[r2SCAN meta-GGA] Au₂CuIn (Pmmn): formation energy from the elements = -0.12 eV/atom
[vdW-DF-C09] Sc₄NO₃ (Pm-3m): formation energy from the elements = -3.16 eV/atom
[DFT-LDA] CrTa₄NbSi₆ (P2/m) (remark: doubtful: it includes the strain energy of another functional's geometry): formation energy from the elements = 0.00 eV/atom
[SCAN] Li₂InAlSSe₃ (P1) (remark: doubtful: it includes the strain energy of another functional's geometry): formation energy from the elements = -1.18 eV/atom